DFT results

Task: estimate the r2SCAN+rVV10 result for an isolated slab with 2 metal-atom layers built from bulk antipolar Pbca Hf0.5Zr0.5O2 in the (001) orientation (Miller indices referred to a 10.0 × 5.2 × 5.1 Å cell, alternating Hf and Zr planes, clean surface) (remark: not checked against measurements; the film left that phase as it relaxed, and what it became depends on the search).
Answer: excess stress per surface in the direction of the 5.24 Å cell edge (positive values tensile) 1.98 N/m, excess stress per surface transverse to the 5.24 Å cell edge (positive values tensile) 0.65 N/m and excess shear stress per face along the 5.24 Å cell edge (absolute value) 2.55 N/m